Cu2SnS3 [Cm], Cm order
functional: RPBE
remark: doubtful: it includes the strain energy of another functional's geometry
energy relative to the Cc order: 53.40 meV/atom

Al1 Ga2 Sb3 [Cm, #8], ordered Imm2 structure
functional: AM05
remark: doubtful: it includes the strain energy of another functional's geometry
energy relative to the Cc order: 0.029 meV/atom

As1 Nb2 P1 [Pc, #7]
functional: PET-MAD-S 1.6 (machine-learned potential)
energy relative to the Cc order: 12.35 meV/atom

Mg1 O4 Zn3 [Pm, #6]
functional: BLYP
energy relative to the Cc order: 0.134 meV/atom

AlGa2N3 [Cm]
functional: DFT-PBEsol
energy relative to the Cc order: 1.663 meV/atom